Within HSE06 hybrid DFT, ordered Ti<sub>0.25</sub>Hf<sub>0.25</sub>Zr<sub>0.5</sub> (P4/mmm, #123) is found to have a D(E) averaged from about 0.2 eV below to about 0.2 eV above E<sub>F</sub> of 1.212 states/eV per atom and an average Fermi velocity of 4.241 10⁵ m/s.
Sr<sub>2</sub>N<sub>2</sub>H (C2/c, #15) was studied in DFT (PBEsol), where its D(E) averaged from about 0.2 eV below to about 0.2 eV above E<sub>F</sub> equals 0.372 states/eV per atom, its Voigt–Reuss–Hill shear modulus equals 21.29 GPa, its E<sub>VRH</sub> equals 54.56 GPa, its isotropic Poisson ratio (VRH) equals 0.281, its longitudinal wave velocity of the polycrystalline aggregate equals 4.242 km s⁻¹ and its speed of sound (shear waves, polycrystal) equals 2.341 km s⁻¹.
ZrTaS4 (Cm) was studied in DFT-LDA, where its D(E) averaged from about 0.2 eV below to about 0.2 eV above E<sub>F</sub> equals 0.858 states/eV per atom.
Within r2SCAN meta-GGA, Ti<sub>3</sub>PbB (Pm-3m, #221) is found to have a D(E) averaged from about 0.2 eV below to about 0.2 eV above E<sub>F</sub> of 0.708 states/eV per atom.
Within DFT-LDA, Si<sub>3</sub>C (Imm2, #44) (ε<sub>biax</sub> = -1.5% in the (001) plane) is found to have a D(E) averaged from about 0.2 eV below to about 0.2 eV above E<sub>F</sub> of 0.182 states/eV per atom, an E<sub>strain</sub> of 4.236 meV/atom and a mean in-plane stress σ<sub>∥</sub> (positive = tensile) of -3.120 GPa.
Sc<sub>4</sub>Au<sub>3</sub>Al (R-3m, #166) (at a pressure of 3 GPa) was studied in r²SCAN+D3(BJ)-ATM, where its D(E) averaged from about 0.2 eV below to about 0.2 eV above E<sub>F</sub> equals 0.611 states/eV per atom.
Within r²SCAN+rVV10, TiNbCuAl<sub>5</sub> (P4/mmm, #123) is found to have a D(E) averaged from about 0.2 eV below to about 0.2 eV above E<sub>F</sub> of 0.683 states/eV per atom.
Within HSE06 hybrid DFT, La<sub>2</sub>CdCu (P4/mmm, #123) (in the La<sub>2</sub>AgCu lattice) is found to have a D(E) averaged from about 0.2 eV below to about 0.2 eV above E<sub>F</sub> of 0.803 states/eV per atom and an average Fermi velocity of 3.982 10⁵ m/s.